amorphous InGaZnO4 of low density (5.24 g/cm³), O atom (bonded to 2 In and 1 Zn; 3.45 Å from the defect) at an O vacancy holding one H (charge -1; as H on metal; the missing O was bonded to 1 In, 1 Ga and 1 Zn; nearest metals In at 1.5 Å, Ga at 1.7 Å, Zn at 1.9 Å, Zn at 3.4 Å and Zn at 3.4 Å) / r²SCAN (remark: not checked against measurements; a learned potential made the glass; metals trap two of the electrons, and in HSE06 such forms are almost never as stable as charge +1; without the cell's charged background, about 0.2 eV higher per unit of positive charge; with the core hole its sign may differ) / initial-state O 1s binding-energy shift (relative to its element's mean in the defect-free film): -0.46 eV / initial-state O 1s binding-energy shift (relative to the same atom without the defect): -0.26 eV